We ran PW91 on the (110) surface of NiCoMn<sub>2</sub> in P4/mmm (slab thickness = 6.1 Å) and found that its electron work function is 4.42 eV.
When the (110) surface of MoWTa in I4mm (slab thickness = 11.2 Å) is calculated with DFT (PBEsol), the average nearest-neighbour interatomic distance is 2.682 Å, the z<sub>max</sub> − z<sub>min</sub> of the slab's atomic positions is 8.972 Å and the separation of the closest pair of atoms is 2.621 Å.